Within DFT-r2SCAN, NaWN2 (space group P63/mmc) is found to have a W d partial DOS at the Fermi energy of 1 per eV per W atom.